[BLYP] tetragonal Sb2CoNiO6 (space group P4mm) (remark: doubtful: it includes the strain energy of another functional's geometry): formation energy = -0.83 eV atom⁻¹
[vdW-DF-cx] trigonal V2S3Te (space group P3m1): net magnetization = 0.21 μB per atom
[r²SCAN+rVV10] SrPbRu2O6 (space group Pmma), Pmma order with 67% unlike pairs: DOS near E_F (about ±0.4 eV) = 0.316 states/eV per atom, spin polarization near E_F = -78.03 %, maximum spin magnetic moment on a single atom = 1.132 Bohr magnetons
[DFT (PBEsol)] orthorhombic RuWO5 (space group Amm2): unit cell dimension a = 3.727 Å, b-axis lattice constant = 3.904 Å, lattice parameter c = 12.28 Å, volumetric mass density = 6.783 g/cc, average nearest-neighbour interatomic distance = 1.877 Å, minimum distance from O to its nearest neighbors = 1.788 Å